Calculated properties

transition-state theory on rev-vdW-DF2//r2SCAN+rVV10 gives the reaction C2H5S* → C2H4 + SH* at a full inhibitor layer of diethyl disulfide (bound by Et2S2 → 2 C2H5S*; 2.8 per nm²) on bare TiN(100) (1.78 nm² cell) (remark: r2SCAN+rVV10 missed its lab check on layers' densities and losses; with estimated vibrations) an Arrhenius activation energy for desorption of the gaseous product at 250 °C of 0.36 eV and a log10 of the first-order rate constant for desorption of the gaseous product in s⁻¹ at 250 °C of 11.2. r2SCAN+rVV10 predicts that the reaction CoCp(CO)2 → Co(C5H5)(CO)* + CO (CoCp(CO)2 = dicarbonyl(cyclopentadienyl)cobalt) on a-HfO2 (6.7 OH/nm²) (1.19 nm² cell) (remark: not checked against measurements; one patch of a glass that a learned potential made; other bonds change too) has a ΔEr for forming the adsorbed products from the non-interacting reactants of 0.21 eV, an E(separated products) − E(separated reactants) of 0.49 eV and a ΔE_des (gaseous product) of 0.28 eV. transition-state theory on rev-vdW-DF2//r2SCAN+rVV10 gives the reaction C5H13O3Si* + H* → C5H14O3Si at a full inhibitor layer of trimethoxy(propyl)silane (bound by Si(nPr)(OMe)3 + H* → SiC5H13O2* + CH4O; 2.0 per nm²) on amorphous WO3 with 4.1 OH/nm² (model of the native oxide on W) (1.46 nm² cell) (remark: r2SCAN+rVV10 missed its lab check on layers' densities and losses; one patch of a glass that a learned potential made; other bonds change too; the reference surface relaxed to a lower form) a log10 of the net turnover frequency in s⁻¹ at 150 °C, neglecting competing reactions of -7.6, a log10 of the net turnover frequency in s⁻¹ at 250 °C, neglecting competing reactions of -3.7, a log10 of the net turnover frequency in s⁻¹ at 350 °C, neglecting competing reactions of -1.1 and a log10 of the net turnover frequency in s⁻¹ at 450 °C, neglecting competing reactions of 0.8. transition-state theory on rev-vdW-DF2//r2SCAN+rVV10 gives the reaction MoCl5 → MoCl4* + Cl* at a full inhibitor layer of benzoic acid (bound by PhCOOH + OH* → C7H5O2* + H2O; 4.5 per nm²) on a-Al2O3 (7.2 OH/nm²) (1.11 nm² cell, gas at 10 Pa) (remark: not checked against measurements; from a constrained structure, not a true saddle; one patch of a glass that a learned potential made; the final products' energy is unknown; the slab has a lower form; with estimated vibrations) a log10 of the net turnover frequency in s⁻¹ at 250 °C, neglecting competing reactions of -46.8, a log10 of the net turnover frequency in s⁻¹ at 400 °C, neglecting competing reactions of -36.9 and a log10 of the net turnover frequency in s⁻¹ at 550 °C, neglecting competing reactions of -30.6. transition-state theory on rev-vdW-DF2//r2SCAN+rVV10 predicts that MoOF4 adsorbed on a full inhibitor layer of aniline (bound by aniline → C6H6N* + ½ H2; 2.7 per nm²), less one molecule per cell, on bare tungsten(110) (1.48 nm² cell, gas at 10 Pa) (remark: not checked against measurements; with estimated vibrations) has a log10 of the equilibrium fractional coverage by the intact molecule at 400 °C, ignoring reactions of 0.0. transition-state theory on optB88-vdW//r2SCAN+rVV10 gives the reaction Cu(hfac)2 → Cu(hfac)* + hfac* (Cu(hfac)2 = bis(hexafluoroacetylacetonato)copper) at a full inhibitor layer of butanethiol (bound by BuSH → C4H9S* + ½ H2; 6.1 per nm²) on bare copper(111) (1.48 nm² cell, gas at 10 Pa) (remark: not checked against measurements; a surface atom is drawn up, over an unknown barrier; from a constrained structure, not a true saddle; the product can fall back, so it assumes a further step that takes 1 s; with estimated vibrations) a log10 of the net turnover frequency in s⁻¹ at 150 °C, neglecting competing reactions of -19.1, a log10 of the net turnover frequency in s⁻¹ at 250 °C, neglecting competing reactions of -16.6 and a log10 of the net turnover frequency in s⁻¹ at 350 °C, neglecting competing reactions of -16.2. ωB97M-V//r2SCAN+rVV10 predicts that the reaction MoCp2H2 → MoH(C5H5)2* + H* (MoCp2H2 = bis(cyclopentadienyl)dihydridomolybdenum) on a-Ta2O5 (4.7 OH/nm²) (1.27 nm² cell) (remark: r2SCAN+rVV10 missed its lab check on barriers; one patch of a glass that a learned potential made; the slab has a lower form) has an Ea from the adsorbed state of 1.95 eV and a transition-state energy referenced to the reactants at infinite separation of 0.46 eV. rev-vdW-DF2//r2SCAN+rVV10 gives the reaction Hf(NMe2)4 → C8H23HfN4* + H* (by C-H scission; Hf(NMe2)4 = tetrakis(dimethylamido)hafnium) at a full inhibitor layer of ethanol (bound by EtOH → C2H5O* + H*; 5.1 per nm²), less one molecule per cell, on clean TiSi2(001) with the C54 structure (1.57 nm² cell) (remark: not checked against measurements; a lower path may exist; the inhibitors move aside, over an unknown barrier; the slab has a lower form) a transition-state energy referenced to the reactants at infinite separation of 1.06 eV, an Ea from the adsorbed state of 1.78 eV and a ΔE‡ shift of the TS level by the inhibitor (inhibited − uninhibited, best site on each) of 3.31 eV.